When Hf<sub>2</sub>Zr<sub>2</sub>CN<sub>3</sub> (P3m1) ((0001) in-plane biaxial strain of +3%, no out-of-plane cell relaxation) is calculated with r2SCAN (remark: doubtful), the strain energy E<sub>s</sub> is 41.02 meV per atom. We ran MACE-MPA-0 (machine-learned potential) on Ag<sub>2</sub>HgSnSe<sub>4</sub> (silver mercury tin selenide) (Pmn2<sub>1</sub>) ([001] axis strained by +2%, remaining dimensions unchanged) and found that its strain energy E<sub>s</sub> is 2.493 meV per atom and its tension-positive uniaxial stress is 1.348 GPa. We ran PET-OMat-S (machine-learned potential) on NaLi<sub>2</sub>AcP<sub>2</sub> (sodium lithium actinium phosphide) (P-3m1) (-1.6% [0001] uniaxial strain) and found that its strain energy E<sub>s</sub> is 1.340 meV per atom and its tension-positive uniaxial stress is -1.369 GPa. We ran PET-MAD-S 1.6 (machine-learned potential) on ordered Ta<sub>0.5</sub>Nb<sub>0.5</sub>N (Imm2) ((001) in-plane biaxial strain of +2.4%, no out-of-plane cell relaxation) and found that its strain energy E<sub>s</sub> is 25.80 meV per atom and its mean in-plane stress (negative in compression) is 15.33 GPa. We ran r2SCAN+D3(BJ) on Sb<sub>4</sub>Se<sub>3</sub> (R-3m) ((0001)-plane biaxial strain: -3%) and found that its strain energy E<sub>s</sub> is 12.75 meV per atom and its mean in-plane stress (negative in compression) is -2.412 GPa. When O'3-NaNiO<sub>2</sub> (C2/m) ((001)-plane biaxial strain: +0.75%) is calculated with MACE-MPA-0 (machine-learned potential), the strain energy E<sub>s</sub> is 1.132 meV per atom and the mean in-plane stress (negative in compression) is 2.317 GPa. When MnFe2MgN (P4/mmm) (+1% biaxial strain in the (001) plane) is calculated with SOGGA, the strain energy E<sub>s</sub> is 2.413 meV per atom and the mean in-plane stress (negative in compression) is 3.769 GPa. We ran r2SCAN on tetragonal scheelite LuNbO<sub>4</sub> ((001) in-plane biaxial strain of +2.4%, no out-of-plane cell relaxation) (remark: doubtful: two programs disagree under PBEsol) and found that its strain energy E<sub>s</sub> is 15.14 meV per atom. We ran PBEsol on Li<sub>2</sub>PbSnS<sub>2</sub>Se<sub>2</sub> (P2) ((001)-plane biaxial strain: -0.75%) and found that its strain energy E<sub>s</sub> is 0.487 meV per atom and its mean in-plane stress (negative in compression) is -0.384 GPa. When the Hf-Cu-Pb compound HfCuPb (Pnma) ((100) in-plane biaxial strain of +2%, no out-of-plane cell relaxation) is calculated with MACE-MPA-0 (machine-learned potential) (remark: doubtful: it relaxed to a cell whose proportions differ from the given one's by over 8%), the strain energy E<sub>s</sub> is 10.50 meV per atom and the mean in-plane stress (negative in compression) is 3.931 GPa. We ran PBEsol on In<sub>3</sub>S<sub>4</sub> (indium sulfide) (Cmmm) (-2% [010] uniaxial strain) (remark: doubtful) and found that its strain energy E<sub>s</sub> is 2.998 meV per atom. When Mg<sub>6</sub>SnO<sub>8</sub> (magnesium tin oxide) (Fm-3m) ((001)-plane biaxial strain: -0.75%) is calculated with MACE-MPA-0 (machine-learned potential), the strain energy E<sub>s</sub> is 0.824 meV per atom and the mean in-plane stress (negative in compression) is -1.647 GPa. When GaSCl (Amm2) ((001) in-plane biaxial strain of +1.5%, no out-of-plane cell relaxation) is calculated with PET-OMAD-S+D3(BJ) (machine-learned potential) (remark: doubtful: it relaxed to a cell whose proportions differ from the given one's by over 8%), the strain energy E<sub>s</sub> is 2.598 meV per atom and the mean in-plane stress (negative in compression) is 1.149 GPa. We ran PET-OMat-S (machine-learned potential) on Fe<sub>2</sub>WCSn (P4/mmm) ((001) in-plane biaxial strain of +2%, no out-of-plane cell relaxation) and found that its strain energy E<sub>s</sub> is 12.19 meV per atom and its mean in-plane stress (negative in compression) is 6.936 GPa. We ran r2SCAN on Cu<sub>2</sub>ZnSnSe<sub>2</sub>Te<sub>2</sub> (C2) (+0.75% [001] uniaxial strain) and found that its strain energy E<sub>s</sub> is 0.182 meV per atom and its tension-positive uniaxial stress is 0.327 GPa. We ran PET-OMat-S (machine-learned potential) on NbCo2 (P63/mmc) (-4.5% biaxial strain in the (10-10) plane, other dimensions held) and found that its strain energy E<sub>s</sub> is 91.04 meV per atom and its mean in-plane stress (negative in compression) is -29.18 GPa.